IrAsTe in P21/c, (010) surface, 12.3 Å film
functional: DFT-LDA
electron affinity (EA): 4.85 eV